When Ti2NiPt (space group P4mm) is calculated with PET-OMat-S (machine-learned potential), the lowest optical phonon at the zone centre (negative if imaginary) is 103.8 cm⁻¹.

We ran PET-MAD-S 1.6 (machine-learned potential) on Ga₂BNP₂ (space group No. 8) and found that its shear modulus (Hill average) is 88.37 GPa, its Young's modulus (Hill average) is 215.9 GPa, its Poisson's ratio (Hill average) is 0.222, its Vickers hardness (empirical estimate) is 13.34 GPa, its longitudinal speed of sound in a polycrystal is 7.445 km/s and its transverse speed of sound in a polycrystal is 4.453 km/s.